Calculated properties

MoCl4 adsorbed on Si-terminated tetragonal MoSi2(112) precovered with 8.1 Cl per nm² (1.24 nm² cell) was studied in rev-vdW-DF2 (remark: this method missed its lab check on clean surfaces; the surface itself rearranges; it may split as it lands; the layer has a lower arrangement that the search missed; may include a further rebuilding of the surface; it binds differently on the clean surface), where its change in adsorption energy from the clean surface (positive if weaker) equals 2.30 eV.
HCOOH adsorbed on Rh(211) precovered with 1.7 (MeCp) per nm² (1.78 nm² cell) was studied in optB88-vdW//rev-vdW-DF2 (remark: the same calculation in rev-vdW-DF2 missed its lab check on clean surfaces; the layer has a lower arrangement that the search missed; the clean surface's cell may differ in width), where its change in adsorption energy from the clean surface (positive if weaker) equals -0.05 eV.
Within RPBE//rev-vdW-DF2, atomic O adsorbed on Ru(10-15) precovered with 2.4 Me-amd per nm² (1.69 nm² cell, Me-amd: N,N'-dimethylacetamidinate) (remark: the same calculation in rev-vdW-DF2 missed its lab check on clean surfaces; the clean surface's cell may differ in width) is found to have a change in adsorption energy from the clean surface (positive if weaker) of 0.75 eV.
Within rev-vdW-DF2, CH₃CHOH/Mo(110) with 1.7 preadsorbed C6H5C2H5 per nm² (1.75 nm² cell, PhEt: ethylbenzene) (remark: this method missed its lab check on clean surfaces; the search may have missed a lower arrangement of the layer; the clean surface's cell may differ in width) is found to have a change in adsorption energy from the clean surface (positive if weaker) of 0.23 eV.
SiH₂Cl₂ on acac-precovered (3.4 nm⁻²) Si-terminated CoSi₂(111) (1.49 nm² cell, acac: acetylacetonate) was studied in rev-vdW-DF2 (remark: this method missed its lab check on clean surfaces; the surface itself rearranges; the layer rearranges into a lower form than its reference; an adsorbed state may be short-lived; the layer has a lower arrangement that the search missed; the clean surface's cell may differ in width), where its change in adsorption energy from the clean surface (positive if weaker) equals 0.11 eV.